First-principles data

When the elementary step Co(CH3N(CH2)CH2CH2N(CH3)CH3)(ads) → Co(ads) + CH3N(CH2)CH2CH2N(CH3)CH3(ads) on the mixed Co/Si-terminated CoSi(100) surface is calculated with r2SCAN+rVV10//rev-vdW-DF2 (remark: the same calculation in rev-vdW-DF2 missed its lab check; the energy of spin polarization is rev-vdW-DF2's; may be too high, as its change with spin is borrowed; DFT didn't follow the whole path; the slab's lower magnetic state isn't used), the forward barrier Ea,fwd, referenced to the adsorbed reactant is 2.39 eV.
When the reaction Mo(MeCp)(CO)2(NO) → O* + C8H7MoNO2* (Mo(MeCp)(CO)2(NO) = dicarbonyl(methylcyclopentadienyl)(nitrosyl)molybdenum) at a full inhibitor layer of acetic acid (bound by AcOH → C2H3O2* + ½ H2; 5.6 per nm²), less one molecule per cell, on TiN(100) (clean surface) (simulation cell cross-section 1.78 nm²) is calculated with optB88-vdW//r2SCAN+rVV10 (remark: not checked against measurements), the apparent activation energy relative to the separated reactants is -0.88 eV and the transition-state energy difference between the inhibited and uninhibited surfaces (inhibited − uninhibited, each at its best site) is 1.24 eV.
We ran rev-vdW-DF2 on Ti(OtBu)4 adsorbed on bare Cu(111) (not dissociated, surface concentration 0.67E14 cm-2) (remark: the same calculation in r2SCAN+rVV10 missed its lab check) and found that its adsorption energy, defined as E(adsorbate/surface) − E(surface) − E(free adsorbate) is -0.87 eV.
When an In atom (bonded to 5 O; to 6 O without the defect; 2.46 Å from the defect) at an O vacancy holding one H (charge +1; as H on metal; the missing O was bonded to 2 In and 2 Ga; nearest metals Ga at 1.8 Å, Ga at 2.1 Å, In at 2.5 Å, In at 2.5 Å and Zn at 3.2 Å) in amorphous 4:2:3 indium-gallium-zinc oxide is calculated with LAK on r2SCAN geometries (remark: such values missed their lab check, which had only other elements; a learned potential made the glass), the nuclear quadrupole interaction constant C_Q(¹¹⁵In) is -127 MHz.
We ran r2SCAN+rVV10 on a Cl atom (in Cl2Ti; bonded to Ti, and to Ru of the surface; one of 2 alike) of the adsorbed product of the step TiCl3* → TiCl2* + Cl* (earlier: TiCl4 dissociates at its bond to Cl) on bare (0001)-oriented ruthenium surface (adsorbate coverage of 0.99 per nm²) (remark: the product may have lower forms) and found that its internuclear distance of the chlorine-titanium bond is 2.34 Å, its distance from adsorbate Cl to the bonded surface Ru atom is 2.52 Å and its perpendicular height above the outermost heavy atom of the adsorbate-free substrate is 2.6 Å.
We ran harmonic transition-state theory on r2SCAN+rVV10//rev-vdW-DF2 on the reaction Mo(acac)* + H* → Mo* + Hacac* on Mo(321) (Hacac: acetylacetone (enol), acac: acetylacetonate) (remark: the same calculation in rev-vdW-DF2 missed its lab check on barriers; a much lower path may exist; only an estimate, as no saddle converged) and found that its lg(kf/s⁻¹) at 200 °C, site-normalised, unit coverages is -17.7, its lg(kf/s⁻¹) at 300 °C, site-normalised, unit coverages is -12.0, its lg(kf/s⁻¹) at 400 °C, site-normalised, unit coverages is -8.1 and its log10 of the reverse rate constant in s⁻¹ at 300 °C, per site at unit coverages is 1.3.
When the aqueous cleavage of the Sb-O bond of Sb(OH)2-OSb(OH)2 (a cluster model of the native oxide of a III-V compound of Sb) by HF with H3O⁺ (with 3 extra water molecules treated explicitly, 1 mol L⁻¹ preassembled etchant, via an associative pathway) is calculated with PBE0-D3(BJ)/SMD//B3LYP-D4 (remark: this method missed its lab check; the change with temperature is unreliable; rough, as its top isn't a saddle), the log10 of the pseudo-first-order Eyring rate constant per bond in s⁻¹ at 80 °C and 1 mol/L preassociated etchant is 8.6.
We ran ωB97M-V//ωB97X-D3(BJ) on the gas-phase reaction e + MoO2ClBr → MoOClBr + O⁺ + 2e (remark: not checked against measurements) and found that its reaction threshold energy from thermochemistry at 0 K is 19.51 eV.
We ran r2SCAN+rVV10//rev-vdW-DF2 on the (110) surface of cubic Mo3Al (space group Pm-3n) (outer planes as cut: Mo2/Mo2/Mo2/Al2 at depths of 0.0/0.9/1.8/2.6 Å) (remark: not checked against measurements) and found that its work function φ is 4.1 eV.
We ran GGA-PBEsol on a single Ru adatom on one pseudomorphic layer of Ir grown on Rh(111) (remark: functionals disagree on its spin; the added element's arrangement is assumed) and found that its shortest adatom–Ir bond length at the saddle point of the hop with the lowest activation energy is 2.35 Å, its elevation above the unadsorbed surface's outermost atom at the activated state of the easiest hop is 1.88 Å, its Bader charge at the transition state for the most favourable hop is 0.27 e and its adatom local spin magnetic moment, magnitude, by Hirshfeld analysis at the saddle of the minimum-barrier hop is 1.54 μ_B.
We ran HSE06 (relaxed in HSE06) on F_O in a-InGaZnO4 (original local environment of the O site: 1 Ga at 1.85 Å, 1 Zn at 2.05 Å, 2 In at 2.16 and 2.55 Å) (remark: a learned potential made the glass; not checked against measurements; one site in one model) and found that its (+1/−1) charge transition level below the CBM is -0.65 eV.
When the reaction Ti(N(CH3)2)3(Cp)* + H* → Ti(N(CH3)2)3* + CpH* on Al-terminated γ-TiAl(110) is calculated with rev-vdW-DF2 (remark: this method puts whole depositions too far uphill), the reaction energy for separately adsorbed reactants and products is -0.38 eV.
When the reaction Zr* + 4 F* + 4 HCl(g) → Zr vacancy + ZrCl4(g) + 4 HF(g) at a top Zr atom (originally bonded to 6 F) on glassy ZrF4 (1.39 nm^2 surface supercell) is calculated with rev-vdW-DF2//r2SCAN+rVV10 (remark: r2SCAN+rVV10 missed its lab check on which materials etch; one site of one small amorphous model), the ΔE_overall per atom removed is 3.28 eV.
When the reaction O-H* + HfI4 → O-HfI3* + HI at a full inhibitor layer of ethanol (bound by EtOH + OH* → C2H5O* + H2O; 5.9 per nm²), less one molecule per cell, on a-HfO2 with a surface OH coverage of 6.7 per nm² (simulation cell cross-section 1.19 nm²) is calculated with HSE06-D3(BJ)//r2SCAN+rVV10 (remark: not checked against measurements; one patch of a glass that a learned potential made), the overall reaction energy, separated reactants to separated products is 0.27 eV.
When an O atom (bonded to 1 In and 3 Zn; 2.72 Å from the defect) at an O vacancy (charge 0; the missing O was bonded to 2 In and 2 Zn; nearest metals Zn at 1.6 Å, In at 1.7 Å, In at 2.4 Å, Zn at 2.4 Å and Zn at 3.7 Å) in amorphous 2:1:3 indium-gallium-zinc oxide is calculated with LAK on r2SCAN geometries (remark: such values missed their lab check; a learned potential made the glass), the ¹⁷O QCC (C_Q) is -2.09 MHz.
We ran HISS on O vacancy with 2 added F atoms near the amorphous HfO2/amorphous InGa3Zn2O8 interface (in the amorphous HfO2, 5.8 Å away from interface 1) (remark: one site in one model; a lower structure may be missing; not checked against measurements) and found that its energy of reaction for passivation, atoms referenced to F2 molecules, Fermi energy at midgap of a-InGa3Zn2O8 (negative = exothermic) is -4.98 eV and its passivation reaction energy (negative if exothermic) from 2 HF, releasing H2, Fermi level at mid-gap of amorphous InGa3Zn2O8 is 1.11 eV.